compound & case & method & result \\
\hline
monoclinic hafnium dioxide & Al dopant on a Hf site next to a Nb dopant on a Hf site, charge -1, spin 1/2, about C1 symmetry, nucleus: O with 1 Nb at 2.02 Å and 2 Hf at 2.08 to 2.12 Å, 2.02 Å from the atom with the most spin & PBEsol on HSE06 geometries & isotropic part of the ¹⁷O hyperfine tensor 3.98 MHz; ¹⁷O anisotropic hfi parameter (A∥ − a)/2 -3.45 MHz; ¹⁷O quadrupolar coupling constant C_Q -1.22 MHz; Voronoi spin population of the atom 0.029 electrons \\
α-aluminium oxide & Rh at an interstitial site, charge +1, spin 1, about S6 symmetry, nucleus: O with 4 Al at 1.88 to 2.09 Å and 1 Rh at 2.15 Å, 2.15 Å from the atom with the most spin, mean of 6 alike & HSE06 & isotropic part of the ¹⁷O hyperfine tensor -33.5 MHz; ¹⁷O anisotropic hfi parameter (A∥ − a)/2 -7.69 MHz; ¹⁷O quadrupolar coupling constant C_Q 1.77 MHz; η_Q 0.35; Voronoi spin population of the atom 0.082 electrons; net s-electron spin within the atom's projector augmented-wave sphere 0.008 electrons \\